## Ti$_5$Ta$_2$Co$_2$Zn (P4/mbm)
r2SCAN meta-GGA results
Re(ε) at 633 nm: 1.4
imaginary dielectric function ε$_2$(633 nm): 26

## BaYZn3GaO7 (P63mc)
r2SCAN meta-GGA results
bulk elastic modulus: 129 GPa

## Ba5(BO3)3Br (C2221)
r2SCAN+SOC results
valence-band spin splitting: 0.00 meV
magnitude of the conduction-band spin splitting: 0.00 meV

## Rb3Bi2UTe6 (C2/m)
HSE06 hybrid DFT results
theoretical E$_g$ (direct): 1.52 eV

## LaRu$_2$GeAs (I4mm)
r2SCAN meta-GGA results
orbital-resolved DOS at E$_F$ for As 4p (eV⁻¹ per As atom): 0.17

## Na3TlO2 (Pnma)
r2SCAN shifted to the HSE06 gap results
threshold energy for direct absorption of 1 per micrometer: 3.12 eV
theoretical excess of the optical onset over the energy gap: 0.40 eV
threshold energy for direct absorption of 10 per micrometer: 3.22 eV
direct-transition absorption coefficient α(589 nm): 0.00 per μm
photovoltaic efficiency limit of a 0.5 μm film from direct optical transitions: 2.9 %

## Ba$_3$Rh$_2$Al$_3$ (Pnma)
r2SCAN meta-GGA results
Ba 5p orbital occupancy per atom: 5.9
barycentre of the filled part of the Ba 5p band referenced to the Fermi energy: -13.92 eV
Rh 4d orbital occupancy per atom: 8.7
barycentre of the filled part of the Rh 4d band referenced to the Fermi energy: -2.33 eV
Al 3p orbital occupancy per atom: 2.4
barycentre of the filled part of the Al 3p band referenced to the Fermi energy: -2.01 eV

## Li2CrTc3O8 (R3m)
r2SCAN+U results
shear modulus: 80.1 GPa
elastic modulus (E): 207 GPa
ν: 0.29
density ρ: 5.63 g/cm^3
bulk modulus B: 165 GPa
universal anisotropy factor A$_U$: 0.40

## TmCd2SbO6 (R3)
r2SCAN meta-GGA results
closest Sb–O contact distance: 1.98 Å
closest Tm–O contact distance: 2.18 Å
closest Cd–O contact distance: 2.21 Å

## Ba$_3$ZnOs$_2$O$_9$ (P6$_3$/mmc)
r2SCAN meta-GGA results
distance to the convex hull: 0.0 meV atom⁻¹
cohesive energy per atom: 5.43 eV atom⁻¹
density ρ: 8.10 g/cm^3
formation energy with SOC: -2.133 eV atom⁻¹

## CaZrTi$_2$O$_7$ (C2)
r2SCAN shifted to the HSE06 gap results
long-wavelength refractive index: 1.95
optical dielectric constant: 3.81
index of refraction n for 589 nm light: 2.00
static electronic birefringence: 0.027
Δn(589 nm): 0.032
Abbe value: 31

## La$_2$CoPdN (P4/mmm)
r2SCAN+SOC results
orbital magnetic moment of cobalt with spins along c: 0.076 Bohr magnetons
orbital moment of Co for a-axis magnetisation: 0.061 Bohr magnetons